DFT results

formula  symmetry  case  theory  result  expt.
Ge2Si4As  P-3m1  temperature: 300  r2SCAN+D4  r2SCAN Boltzmann-transport lattice thermal conductivity κl along the best-conducting direction at 300 K 47.43 W/m-K; directionally averaged lattice thermal conductivity κl at 300 K for a monoisotopic composition (Peierls–Boltzmann equation, r2SCAN) 36.92 W/m-K; four-phonon contribution to the total scattering rate of heat-carrying phonons at 300 K (BTE, r2SCAN) 6.0 %; phonon mean free path at which the normalized cumulative κL reaches 0.5 (BTE with r2SCAN, T = 300 K) 114.1 nm; κph,a (300 K, r2SCAN BTE) 47.43 W/m-K; r2SCAN lattice thermal conductivity κL in the b direction at 300 K from the phonon Boltzmann equation 47.43 W/m-K  -
BeRaSiS4  I-4  -  HSE06  calculated bandgap 4.0 eV  -
chalcopyrite copper indium ditelluride  -  -  r2SCAN+rVV10  density ρ 6.04 g/cm^3; energy relative to the most stable decomposition products -27 meV/atom; energy of cohesion 3.28 eV/atom  density = 6 g/cm³ (chalcopyrite), cohesive energy = 2.78 eV per atom (heat of atomization)
VLi3S4  P-43m  -  r2SCAN+rVV10  magnetic moment per atom 0.0 μB/atom  -